- ordered CdSe$_{0.5}$S$_{0.5}$ [No. 115]: DFT (LDA) volume 25.9 Å³ per atom
- BaSrRhO$_{4}$ [No. 107]: DFT-PBEsol volume 14.1 Å³ per atom
- Li4SO [P4/mmm]: DFT-r2SCAN volume 11.5 Å³ per atom
- AlGaSb2 [P3m1]: MACE-MPA-0 (machine-learned potential) volume 29.9 Å³ per atom
- In3Al3Sb2P2As2 [Cm]: MACE-MPA-0+D3(BJ) (machine-learned potential) volume 26.1 Å³ per atom
- Si$_{2}$GeC [No. 115]: DFT-PBEsol volume 14.9 Å³ per atom
- VPtNi [No. 44]: DFT-PBEsol volume 12.6 Å³ per atom
- magnesium zirconate (MgZrO$_{3}$) [No. 161]: rigid-ion Morse (force field) volume 11.7 Å³ per atom